DFT-HSE06 run on triclinic HfZrO₄ [P1̄], Ta_Hf center, an ordered alloy (remark: this method missed its lab check) finished: maximum stable charge state = 1 e, lowest charge state that is stable = -1 e
DFT-HSE06 run on isolated hydrogen adatom on an unsupported 2H-WS₂ monolayer finished: highest stable charge state = 1 e, stable charge state, min. = -1 e
DFT-HSE06 run on rutile SnO2 [P42/mnm], Sr on Sn's site finished: maximum stable charge state = 2 e, lowest charge state that is stable = -2 e
DFT-HSE06 run on monoclinic As₂Se₃ [C2/m], Clᵢ center (remark: a lower state may be missing; this method missed its lab check) finished: maximum stable charge state = 1 e, lowest charge state that is stable = -1 e
r2SCAN+rVV10 with HSE06 band edges run on 2H-WSe2 [P63/mmc], As on Se's site (remark: this method missed its lab check) finished: maximum stable charge state = 0.00 e, lowest charge state that is stable = -1 e
r2SCAN+rVV10 with HSE06 band edges run on zinc blende InP [F4̄3m], Pd_In center finished: maximum stable charge state = 1 e
DD-RSH-CAM run on wurtzite GaN [P6₃mc], Asᵢ center (remark: a lower state may be missing; a further charge may be stable; this method missed its lab check) finished: maximum stable charge state = 3 e, lowest charge state that is stable = -1 e
DD-RSH-CAM run on alpha-SnO [P4/nmm], Er on Sn's site (remark: a further charge may be stable; this method missed its lab check) finished: maximum stable charge state = 1 e, lowest charge state that is stable = 0.00 e
DD-RSH-CAM run on tetragonal ZrO₂ [P4₂/nmc], B_O center finished: maximum stable charge state = 5 e, lowest charge state that is stable = -3 e
r2SCAN with HSE06 band edges run on monoclinic InAl₇N₈ [Cm], B_N center, an ordered alloy, on the 2a site with 4 Al neighbours at a mean 1.94 Å (remark: a further charge may be stable) finished: maximum stable charge state = 4 e, lowest charge state that is stable = -2 e
DFT-HSE06 run on beta-MoSi₂, Se_Si center (remark: a charge may not be stable; this method missed its lab check) finished: maximum stable charge state = 2 e
r2SCAN with HSE06 band edges run on rock salt MgO, Cr_Mg center (remark: a charge may not be stable; the carriers may be the host's own; this method missed its lab check) finished: maximum stable charge state = 3 e
DD-RSH-CAM run on rhombohedral Sb₂Te₃, Zn_Sb center (remark: this method missed its lab check) finished: maximum stable charge state = 0.00 e, lowest charge state that is stable = -1 e
r2SCAN+rVV10 with HSE06 band edges run on 2H-MoSe₂ [P6₃/mmc], Ge_Mo center (remark: a charge may not be stable) finished: maximum stable charge state = 1 e
DFT-HSE06 run on YAG (Y3Al5O12) [Ia-3d], Si on O's site (remark: a further charge may be stable) finished: maximum stable charge state = 6 e, lowest charge state that is stable = -2 e
r2SCAN with HSE06 band edges run on A-type La₂O₃, As_La center (remark: a further charge may be stable) finished: maximum stable charge state = 2 e, lowest charge state that is stable = 0.00 e